Simulation summary

DFT-r2SCAN run on amorphous 4:1:1 indium-gallium-zinc oxide, Ga atom (bonded to 4 O; 3.93 Å from the defect) at an O vacancy (charge +2; the missing O was bonded to 2 In, 1 Ga and 1 Zn; nearest metals Ga at 2.3 Å, In at 2.3 Å, In at 2.5 Å, Zn at 2.7 Å and In at 3.6 Å) (remark: not checked against measurements; a learned potential made the glass; includes a lasting rearrangement of the glass; without the cell's charged background, about 0.2 eV higher per unit of positive charge; with the core hole its sign may differ) finished: initial-state Ga 1s binding-energy shift (relative to its element's mean in the defect-free film) = 0.12 eV, initial-state Ga 1s binding-energy shift (relative to the same atom without the defect) = 0.31 eV